Calculated properties

Crystal  Symmetry  Functional  Remark  Configurational energy (Imm2 ordering taken as zero) [meV per atom]
Hg3S2Te  #8  PBE0  doubtful: it includes the strain energy of another functional's geometry  0.003